Calculated properties

A neutral Ga vacancy in α-Ga2O3 (space group R-3c) (40-atom cell) was studied in DFT (PBEsol), where its net μ_spin per cell equals 3 Bohr magnetons and its maximum atom-resolved spin moment equals 0.388 Bohr magnetons.
Within DFT (PBEsol), the point defect Zn_Mg in Mg2VBr6 (space group No. 162) (1/6 substitution) is found to have a net μ_spin per cell of 9.001 Bohr magnetons and a maximum atom-resolved spin moment of 2.576 Bohr magnetons.
The neutral point defect Vac_Nb in 2H-LiNbS2 (32-atom host supercell) was studied in DFT (PBE) (remark: doubtful), where its net μ_spin per cell equals 0.001 Bohr magnetons and its maximum atom-resolved spin moment equals 0.000 Bohr magnetons.
Within DFT (PBEsol), the neutral point defect Vac_Rb in RbBF4 (space group No. 63) (36-atom host supercell) is found to have a net μ_spin per cell of 1 Bohr magnetons and a maximum atom-resolved spin moment of 0.083 Bohr magnetons.
Within DFT (PBE), the point defect Li_Ge in a sheet of GeTiO3 (1/6 substitution) is found to have a net μ_spin per cell of 1 Bohr magnetons and a maximum atom-resolved spin moment of 0.694 Bohr magnetons.
The point defect Zr_Bi in a sheet of MnBi2Se2Te2 (1/8 substitution) was studied in DFT (PBE) (remark: doubtful: the moment doesn't fit the electron count, so bands are partly filled on this k-mesh), where its net μ_spin per cell equals 19.66 Bohr magnetons and its maximum atom-resolved spin moment equals 4.191 Bohr magnetons.
The neutral point defect Vac_Ge (site 6 of 11) in Ge11Si (space group No. 156) (48-atom host supercell) was studied in DFT (PBE) (remark: doubtful: the moment doesn't fit the electron count, so bands are partly filled on this k-mesh), where its net μ_spin per cell equals 0.666 Bohr magnetons and its maximum atom-resolved spin moment equals 0.053 Bohr magnetons.
Within AM05, the point defect Pb_Y in ScYAlN3 (space group No. 156) (1/4 substitution) (remark: doubtful) is found to have a net μ_spin per cell of 0.327 Bohr magnetons and a maximum atom-resolved spin moment of 0.043 Bohr magnetons.
Within DFT (r2SCAN), the point defect P_O in Ti2N2O (space group No. 36) (1/6 substitution) is found to have a net μ_spin per cell of 1 Bohr magnetons and a maximum atom-resolved spin moment of 0.336 Bohr magnetons.
The neutral point defect Vac_Zn in ZnSiN2 (space group No. 156) (36-atom host supercell) was studied in PBE+D3(BJ) (remark: doubtful), where its net μ_spin per cell equals 0.222 Bohr magnetons and its maximum atom-resolved spin moment equals 0.078 Bohr magnetons.
Within PBEsol+D3, the point defect Sb_S in alpha-HgS (1/12 substitution) is found to have a net μ_spin per cell of 0.994 Bohr magnetons and a maximum atom-resolved spin moment of 0.228 Bohr magnetons.
The point defect N_O in rutile HfO2 (1/16 substitution) was studied in DFT (PBE), where its net μ_spin per cell equals 1 Bohr magnetons and its maximum atom-resolved spin moment equals 0.601 Bohr magnetons.
A Hg atom occupying a Sc lattice site in In3 N4 Sc1 (space group Pm-3m) (1 of 4 replaced) was studied in DFT (PBE), where its net μ_spin per cell equals 1 Bohr magnetons and its maximum atom-resolved spin moment equals 0.097 Bohr magnetons.
Within RPBE, the point defect Br_S in K2MnS2 (space group No. 72) (25% Br-doped) is found to have a net μ_spin per cell of 9 Bohr magnetons and a maximum atom-resolved spin moment of 3.668 Bohr magnetons.
Within r2SCAN+D3(BJ), the point defect Sb_S in MgBe4SSe4 (space group No. 44) (1/5 substitution) is found to have a net μ_spin per cell of 1 Bohr magnetons and a maximum atom-resolved spin moment of 0.295 Bohr magnetons.
Within DFT (LDA), the neutral point defect Vac_C in 3R graphite (C) (32-atom host supercell) (remark: doubtful) is found to have a net μ_spin per cell of 0.000 Bohr magnetons.
Within DFT (PBEsol), the neutral point defect Vac_F in ReO3-type AlF3 (32-atom host supercell) (remark: doubtful) is found to have a net μ_spin per cell of 1 Bohr magnetons.
Within DFT (PBE), the point defect Nb_Mo in WMoO6 (space group No. 99) (1/4 substitution) (remark: doubtful) is found to have a net μ_spin per cell of 0.107 Bohr magnetons and a maximum atom-resolved spin moment of 0.007 Bohr magnetons.
The point defect Cl_Se (next to 6 Sb) in BiSb3Se3Te3 (space group No. 8) (1/9 substitution) was studied in revPBE+D3(BJ) (remark: doubtful), where its net μ_spin per cell equals 0.001 Bohr magnetons and its maximum atom-resolved spin moment equals 0.001 Bohr magnetons.
The point defect In_Si in 3C-SiC (1/16 substitution) was studied in LAK (remark: doubtful), where its net μ_spin per cell equals 0.344 Bohr magnetons and its maximum atom-resolved spin moment equals 0.030 Bohr magnetons.
Within DFT (PBE), a neutral O vacancy in La2O3 (space group P6/mmm) (30-atom cell) (remark: doubtful: the moment doesn't fit the electron count, so bands are partly filled on this k-mesh) is found to have a net μ_spin per cell of 0.975 Bohr magnetons and a maximum atom-resolved spin moment of 0.063 Bohr magnetons.
The point defect Sb_Zr (site 1 of 2) in HfZr3O8 (space group No. 25) (1/6 substitution) was studied in DFT (PBE), where its net μ_spin per cell equals 0.968 Bohr magnetons and its maximum atom-resolved spin moment equals 0.229 Bohr magnetons.
Within DFT (PBE), the point defect N_O (6-fold site) in Li7TaO6 (space group No. 146) (8.33% N-doped) is found to have a net μ_spin per cell of 1 Bohr magnetons and a maximum atom-resolved spin moment of 0.668 Bohr magnetons.
A neutral Cd vacancy in CdZnO2 (space group Cm) (under +3% of biaxial strain in the (10-10) plane (on the ordered crystal's own axes), 36-atom cell) was studied in DFT (PBE), where its net μ_spin per cell equals 1.927 Bohr magnetons and its maximum atom-resolved spin moment equals 0.277 Bohr magnetons.
The neutral point defect Vac_Ta in Li2TaNbO6 (space group No. 146) (40-atom host supercell) was studied in DFT (PBEsol), where its net μ_spin per cell equals 5 Bohr magnetons and its maximum atom-resolved spin moment equals 0.820 Bohr magnetons.
The point defect Al_Si in Zn3Si2GeN6 (space group No. 157) (1/6 substitution) was studied in DFT (PBE) (remark: doubtful), where its net μ_spin per cell equals 0.307 Bohr magnetons and its maximum atom-resolved spin moment equals 0.045 Bohr magnetons.
The point defect P_O (site 2 of 4) in Y2TaNbO8 (space group No. 5) (6.25% P-doped) was studied in LAK, where its net μ_spin per cell equals 1 Bohr magnetons and its maximum atom-resolved spin moment equals 0.345 Bohr magnetons.
Br substituting for Te (site 3 of 3) in SnPtS2Te2 (space group Cm) (1 in 8) was studied in SCAN (remark: doubtful), where its net μ_spin per cell equals 0.222 Bohr magnetons and its maximum atom-resolved spin moment equals 0.062 Bohr magnetons.
Within DFT (r2SCAN), the neutral point defect Si_Mg in Mg2Si (space group No. 225) (24-atom host supercell) (remark: doubtful) is found to have a net μ_spin per cell of 0.222 Bohr magnetons and a maximum atom-resolved spin moment of 0.029 Bohr magnetons.
Within DFT (PBEsol), the point defect Sb_Se in BaNiSe2 (space group No. 166) (1/16 substitution) (remark: doubtful: the moment doesn't fit the electron count, so bands are partly filled on this k-mesh) is found to have a net μ_spin per cell of 3.531 Bohr magnetons and a maximum atom-resolved spin moment of 1.055 Bohr magnetons.
F substituting for O (site 1 of 2) in NaO (space group P31m) (1 in 18) was studied in DFT (r2SCAN), where its net μ_spin per cell equals 1 Bohr magnetons.
The neutral point defect Vac_Na in hexagonal Na3Bi (space group No. 194) (24-atom host supercell) was studied in DFT (LDA) (remark: doubtful), where its net μ_spin per cell equals 0.000 Bohr magnetons and its maximum atom-resolved spin moment equals 0.000 Bohr magnetons.